First-principles data

formula  case  theory  remark  result
β-Si3N4  nearest-neighbor O(N)–V(N) pair, charge 0, on the N site with 3 Si at 1.73 Å and the N site with 3 Si at 1.73 to 1.74 Å, atom: N with 3 Si at 1.71 to 1.72 Å, 3.1 Å from the defect  PBEsol ΔSCF on r2SCAN geometries  such values missed their lab check  core-level N 1s binding-energy shift (relative to the same site in the perfect crystal) -0.54 eV; core-level N 1s binding-energy shift (relative to the mean over N's sites in the perfect crystal) -0.44 eV
low-cristobalite SiO2 (101) facet terminated by single silanols at 4.9/nm²  N atom (in C6H19AlN3; bonded to H, 2 C and Al; donating an H bond to O) of reacted Al(NMe2)3 (turned into C6H19AlN3 (with H from the slab, on O)), surface concentration Γ = 0.61 nm⁻²  PBEsol ΔSCF on r2SCAN+rVV10 geometries  not checked against measurements; other products may be lower  core-level N 1s binding-energy shift (relative to N bonded to 2 C and Al in gaseous Al(NMe2)3) 2.80 eV
hydroxylated monoclinic HfO2(-111), with 2.3 terminal OH and 2.3 bridging OH per nm²  N atom (bonded to 2 C and Si, and to Hf of the surface) of intact adsorbed SiMe3(NMe2), coverage 0.76 per nm²  HSE06 ΔSCF on r2SCAN+rVV10 geometries  not checked against measurements  core-level N 1s binding-energy shift (relative to N bonded to 2 C and Si in gaseous SiMe3(NMe2)) 0.44 eV
pristine Ru(0001)  N atom (bonded to 3 Ru of the surface) of adsorbed atomic N, surface concentration Γ = 0.99 nm⁻²  RPBE ΔSCF on r2SCAN+rVV10 geometries  not checked against measurements  core-level N 1s binding-energy shift (relative to N bonded to 3 H in gaseous NH3, after adding the adsorbate-free surface's work function) -3.56 eV